Calculated properties

formula; space group; case; functional; result
thortveitite-type In2Si2O7; -; (001) plane strained biaxially by +2%; PBE; "strain energy 5.614 meV atom⁻¹; mean in-plane stress (negative in compression) 3.532 GPa"
trigonal SnSi2C3; P3m1, #156; -3% biaxial strain parallel to (0001), zero out-of-plane strain; RPBE+D3; "strain energy 32.60 meV atom⁻¹; mean in-plane stress (negative in compression) -14.37 GPa"
InAl2P3; P3m1; +1% uniaxial strain along [1-100]; PBE; "strain energy 0.744 meV atom⁻¹; uniaxial stress (tension positive) 1.075 GPa"
half-Heusler YNiBi; F-43m; -1.5% biaxial strain in the (001) plane; PBE; "strain energy 6.399 meV atom⁻¹; mean in-plane stress (negative in compression) -2.980 GPa"